[MACE-MPA-0 (machine-learned potential)] wurtzite AlN in P63mc: elastic tensor component C44 = 101.4 GPa; vs expt.: C44 = 118 GPa